First-principles data

Calculations on the zirconium osmium telluride ZrOsTe in F-43m with DFT-PBE yield a theoretical density of 10.58 g/cm³, a formation energy with respect to competing phases of 220 meV per atom, an energy of cohesion of 6.10 eV/atom and a density of states at the Fermi level of 0.01 per eV per atom.